- TcCoCl6 [#162], neutral antisite technetium on the chlorine sublattice, 24-atom cell: rVV10 (remark: doubtful: the cell isn't fully relaxed) net magnetic moment of the simulation cell (spin only) 2 μ_B, largest local spin magnetic moment μ_spin 2.361 μ_B
- β-InSe [#194], indium-site tungsten, 1 in 16: DFT-LDA (remark: doubtful: the moment doesn't fit the electron count, so bands are partly filled on this k-mesh) net magnetic moment of the simulation cell (spin only) 0.576 μ_B, largest local spin magnetic moment μ_spin 0.437 μ_B
- cubic double perovskite TaAlSr2O6, strontium-site indium, 12.5% In: MS1 net magnetic moment of the simulation cell (spin only) 0.998 μ_B, largest local spin magnetic moment μ_spin 0.521 μ_B
- NbTaCr2C4 [#166], niobium-site tungsten, 1 in 4: OFR2 (remark: doubtful: the cells may differ in a second way, such as a distortion that only some of them made, so their differences needn't come from the stated change) net magnetic moment of the simulation cell (spin only) 14.97 μ_B
- AlNi [#164], aluminum-site indium (next to 9 Al and 3 Ni), 1 in 27: DFT (PBEsol) (remark: doubtful: the cells may be in different spin or electronic states, so their differences needn't come from the stated change) net magnetic moment of the simulation cell (spin only) 6.365 μ_B
- Sn3Ba4O10 [#139], tin-site gallium (site 1 of 2), 1 in 6: r2SCAN meta-GGA net magnetic moment of the simulation cell (spin only) 1 μ_B, largest local spin magnetic moment μ_spin 0.123 μ_B
- ordered Hf0.75Ti0.25S2 [#166], hafnium-site niobium, 1 in 12: vdW-DF-C09 (remark: doubtful) net magnetic moment of the simulation cell (spin only) 0.082 μ_B, largest local spin magnetic moment μ_spin 0.019 μ_B
- MgCa3O4 [#123], neutral calcium vacancy (site 2 of 2), 32-atom cell: PBEsol+SOC (remark: doubtful: the moment doesn't fit the electron count, so bands are partly filled on this k-mesh) net magnetic moment of the simulation cell (spin only) 1.805 μ_B, largest local spin magnetic moment μ_spin 0.425 μ_B, maximum absolute site-resolved orbital moment m_orb 0.006 μ_B
- calcium titanate-type Al2MgO4, oxygen-site arsenic (next to 4 Al), 1 in 40: DFT (PBEsol) net magnetic moment of the simulation cell (spin only) 1 μ_B, largest local spin magnetic moment μ_spin 0.349 μ_B
- CmO2 [#225], oxygen-site nitrogen, 1 in 16: DFT (PBEsol) net magnetic moment of the simulation cell (spin only) 47 μ_B, largest local spin magnetic moment μ_spin 5.722 μ_B
- Mg2GeSiO6 [#14], neutral silicon vacancy, 40-atom cell: optB88-vdW net magnetic moment of the simulation cell (spin only) 4 μ_B, largest local spin magnetic moment μ_spin 0.434 μ_B
- beta-Si3N4 [#176], silicon-site niobium, 16.7% Nb: HSE06 hybrid DFT (remark: doubtful) net magnetic moment of the simulation cell (spin only) 0.500 μ_B
- AlGa6InN8 [#156], neutral gallium vacancy (site 1 of 6), 48-atom cell: B1WC (remark: doubtful: the moment doesn't fit the electron count, so bands are partly filled on this k-mesh) net magnetic moment of the simulation cell (spin only) 2 μ_B, largest local spin magnetic moment μ_spin 0.562 μ_B
- CaTlTeI, S substituting for I in a sheet, 1 in 9: DFT-LDA net magnetic moment of the simulation cell (spin only) 1 μ_B, largest local spin magnetic moment μ_spin 0.463 μ_B
- ferroelectric RbH2PO4 [#43], oxygen-site nitrogen (next to 1 H and 1 P), 1 in 16: DFT (PBEsol) (remark: doubtful: the cell isn't fully relaxed) net magnetic moment of the simulation cell (spin only) 1 μ_B, largest local spin magnetic moment μ_spin 0.277 μ_B
- PtS [P42/mmc], Nb substituting for Pt, 1 in 16: TASK (remark: doubtful: the moment doesn't fit the electron count, so bands are partly filled on this k-mesh) net magnetic moment of the simulation cell (spin only) 2.248 μ_B, largest local spin magnetic moment μ_spin 1.356 μ_B